DFT results

compound & system & functional & lattice thermal conductivity (κ$_{xx}$ + κ$_{yy}$ + κ$_{zz}$)/3 at 600 K in r2SCAN [W/m-K] \\
\hline
LiNbO3-type magnesium titanium trioxide & temperature: 600 & Boltzmann equation in r²SCAN & 6.1 \\